| Compound | Symmetry | Case | Functional | Result |
|---|---|---|---|---|
| tetragonal Ti$_{2}$Ni$_{9}$Rh | P4/mmm, no. 123 | - | r²SCAN | magnetization M 0.00 μB per atom |
| tetragonal TiSn$_{2}$O$_{6}$(101) slab | P4$_{2}$/mnm, no. 136 | outermost layer half a plane of Ti, subsurface O, from the bulk band edges | r²SCAN | E$_{vac}$ − E$_{CBM}$ 5.30 eV |
| columbite-type zinc metavanadate | - | vacancy on the vanadium sublattice | r2SCAN with HSE06 band edges | 0–0 transition energy for hole capture starting from charge state -1 2.05 eV; Franck–Condon shift for hole capture at charge -1 0.91 eV; avg. phonon energy (h⁺ capture at q = -1) 65 meV; Huang–Rhys factor (lower bound) for hole capture in the -1 charge state 14.0; classical hole capture barrier (q = -1) 0.35 eV; vertical emission energy for radiative hole capture by the -1 state 1.14 eV |
| monoclinic HgUO$_{2}$(TeO$_{3}$)$_{2}$ | C2/m, no. 12 | - | r2SCAN+rVV10 | average volume per atom 15.7 A^3/atom |
| orthorhombic Be$_{2}$PN$_{3}$ | Cmc2$_{1}$, no. 36 | native N interstitial | HSE | (-/3-) transition level above the valence band 5.62 eV; (-/3-) transition level below the conduction band 0.71 eV |
| tetragonal AgCuCdSiS$_{4}$ | I-4, no. 82 | vacancy on the Si sublattice | HSE | (3-/4-) transition level above the valence band 2.10 eV; (3-/4-) transition level below the conduction band 0.01 eV |
| orthorhombic Zn(NH$_{3}$)CO$_{3}$ | Pna2$_{1}$, no. 33 | N on the O site, site 4a at 0.01 0.11 0.72 | DD-RSH-CAM | (+/0) donor level above the valence band 0.84 eV; (+/0) donor level below the conduction band 8.08 eV; (0/-) acceptor level above the valence band 5.30 eV; (0/-) acceptor level below the conduction band 3.61 eV |
| MgZnSeS | R3m | (11-20) surface, ending in MgZnSeS over MgZnSeS, from the bulk band edges | r²SCAN | E$_{vac}$ − E$_{CBM}$ 3.56 eV |